Calculated properties

* Cl6MnNiRb2 [No. 123], transition: Néel: PBE force theorem, mean field mean-field T_N from force-theorem exchange parameters 701 K
* MnFe2Au [P4mm], transition: Néel: PBE force theorem, mean field mean-field T_N from force-theorem exchange parameters 1407 K
* CoCsO2 [No. 19], transition: Néel: PBE force theorem, mean field mean-field T_N from force-theorem exchange parameters 768 K
* K2NiF4 [I4/mmm], transition: Néel: PBE force theorem, mean field mean-field T_N from force-theorem exchange parameters 533 K
* Cl4MgMn [No. 43], transition: Néel: PBE force theorem, mean field mean-field T_N from force-theorem exchange parameters 195 K
* Cl5K2Mn [No. 123], transition: Néel: PBE force theorem, mean field mean-field T_N from force-theorem exchange parameters 461 K
* Na3NiO3 [No. 36], transition: Néel: PBE force theorem, mean field mean-field T_N from force-theorem exchange parameters 524 K
* Zr5MnTl3 [P63/mcm], transition: Néel: PBE force theorem, mean field mean-field T_N from force-theorem exchange parameters 180 K